Computed values

At the PET-OMat-S (machine-learned potential) level, MoNb₂P₄Ta in Pmm2 shows an arithmetic mean of the Voigt and Reuss shear moduli of 118.7 GPa, a Young's modulus E in the Hill approximation of 295.2 GPa, a ν_VRH of 0.243, a longitudinal wave speed cL in a polycrystal of 6.718 km/s, an aggregate shear-wave velocity VS of 3.914 km/s and an elastic Debye temperature θD of 516.1 K.
At the BEEF-vdW level, In₅PdSc in P4/mmm shows an E_form of -0.3 eV per atom.
According to r2SCAN meta-GGA, Ag₂Se₂SnTe in Cmc2₁ (remark: without LO-TO splitting) has a highest phonon wavenumber at q = 0 (without LO–TO splitting) of 240 1/cm.
At the DFT-LDA level, Bi₂O₇Si₂ in C2/m shows a theoretical energy gap of 2.3 eV.
According to DFT (PBEsol), In2Al3As3P2 in Imm2 (at 8 GPa) has a lowest optical phonon frequency at Γ (imaginary shown as negative) of 39.06 1/cm.
At the DFT (PBEsol) level, SSeSi in I2₁2₁2₁ shows an E_form of -0.5 eV per atom.
At the DD-PBE0 level, scandium aluminate in R32 shows a theoretical lowest direct band-gap energy E_dir of 7.327 eV.
According to PBEsol on HSE06 bands+SOC, IrNaSe₂ in R3m has a one-third of the trace of the electron mobility tensor at 300 K of 244.6 cm2/V·s, an in-plane (basal) electron mobility at 300 K of 280.9 cm2/V·s and a c-axis electron mobility at 300 K of 171.9 cm2/V·s.